Computed values

PW6B95-D3(BJ)//ωB97X-D3(BJ) predicts that the bimolecular gas-phase exchange WH₂F₄ + AlH₃ → WH₃F₃ + AlH₂F (remark: not checked against measurements; part of the path wasn't followed, so the barrier may be higher) has a H(TS) − ΣH(isolated reactants) at 298 K for the singlet path of -70.6 kJ mol⁻¹.
DD-r2SCAN predicts that the O-Sc pair (O_C–Sc_Si) in 4H-SiC (lowest-energy configuration for each charge state) (remark: not checked against measurements) has a (0/-) CTL above the VBM of 2.78 eV, a pressure coefficient of the (0/-1) charge transition level with respect to the valence band edge of 9 meV/GPa and a pressure derivative of the (0/-1) level depth below the conduction-band minimum of -6 meV/GPa.
RPBE on rescaled r2SCAN geometries gives a freestanding 1.18-nm-thick (111)-oriented thin film of Mo (No. 229) (slab of 13 atomic layers, ordered N adlayer (5.8 atoms/nm²) on the top surface, 300 K, transport along [12̄1]) (remark: not checked against measurements) a ballistic electrical conductance per unit width with a rigid -0.2 eV shift of the Fermi level of 8.06 G₀/nm, a ballistic electrical conductance per unit width with a rigid -0.1 eV shift of the Fermi level of 8.61 G₀/nm, a ballistic electrical conductance per unit width with a rigid +0.1 eV shift of the Fermi level of 5.42 G₀/nm and a ballistic electrical conductance per unit width with a rigid +0.2 eV shift of the Fermi level of 5.67 G₀/nm.
ωB97M-V/C-PCM//B3LYP-D4 gives the aqueous cleavage of the Si-O bond of SiF-O at a corner of the cube Si8O12, whose other corners bear H (a cluster model of SiO2) by OH⁻ (3 added explicit waters, c(etchant) = 1 mol/L, along the associative path) (remark: this method missed its lab check) a ΔGRC relative to isolated reactants (T = 25 °C) of 44.5 kJ mol⁻¹, a Gibbs free energy change at 25 °C from the separated reactants to transition state 1 (Si-O bond-forming step) of 55.4 kJ mol⁻¹, a Gibbs energy of the addition intermediate at 25 °C measured from the isolated reactants of -37.2 kJ mol⁻¹, a G_rel(TS2) at 25 °C (Si–O bond rupture, isolated reactants = 0) of 3.4 kJ mol⁻¹ and a Gibbs free energy change from the separated reactants to the product complex at 25 °C of -37.2 kJ mol⁻¹.